First-principles data

CsTlAg2Br4 in I222 was studied in HSEsol, where its theoretical Eg equals 3.3 eV.
Within DFT (PBEsol), NbVCl6 in Fm-3m is found to have a theoretical Eg of 0.0 eV.
trigonal SbB₇P₆As₂ in P3m1 was studied in DFT (r2SCAN), where its theoretical Eg equals 0.0 eV.
monoclinic Tl₂S₅ in C2/m (with the lattice vectors of Tl₂Se₅) was studied in DFT (r2SCAN), where its theoretical Eg equals 0.7 eV. When unstrained Tl2S5 (phase not stated) is measured, the band gap is 1.5 eV.
tetragonal Ga₂AlAs₃ in I-4m2 (ε_biax = +2.4% in the (001) plane, all other strains zero) was studied in HSE06@PBE, where its theoretical Eg equals 1.2 eV.
Within hybrid DFT (HSE06), orthorhombic Li₅MnPt₆ in Immm (with the lattice vectors of Mg₅MnPt₆) is found to have a theoretical Eg of 0.0 eV.
tetragonal HfFeBC in P4/nmm ((001)-plane biaxial strain: +3%) was studied in PBEsol+DMFT (remark: not the ground state), where its theoretical Eg equals 0.0 eV.
Zr2VCo2Cu in P21/m was studied in hybrid DFT (HSE06), where its theoretical Eg equals 0.0 eV.
Within hybrid DFT (HSE06), zinc-blende BeS in F-43m (+2% biaxial strain in the (001) plane, other dimensions held) is found to have a theoretical Eg of 4.0 eV. In experiments on unstrained BeS (F-43m), the band gap is 5.5 eV.
cubic AuPF₆ in Fm-3m was studied in hybrid DFT (HSE06), where its theoretical Eg equals 3.3 eV.
cubic Sc₄C₃ in I-43d was studied in r2SCANh, where its theoretical Eg equals 1.1 eV.
Within DFT-LDA, cubic Y₃GeN in Pm-3m is found to have a theoretical Eg of 0.0 eV.